First-principles data

Zr$_6$CN$_5$ (#164), neutral $\mathrm{C_{i}}$, 36-atom supercell | LDA | DOS within ~0.4 eV of E$_F$: 0.288 states/eV per atom
hcp Ru, (0001)-oriented surface, 4.2 Å thick layer | r2SCAN (remark: doubtful: it includes the strain energy of another functional's geometry) | surface energy σ: 2.7 J/m²
BaMgF2Cl2 (Cm), O substituting for Cl (site 2 of 4), 1 in 8 | r2SCAN | theoretical largest gap near E$_F$: 2.997 eV | theoretical energy gap between occupied and unoccupied states: 2.343 eV
ReFe$_3$ (#194), (0001)-oriented surface, 4.0 Å thick layer | r2SCAN (remark: doubtful) | surface energy σ: 3.1 J/m²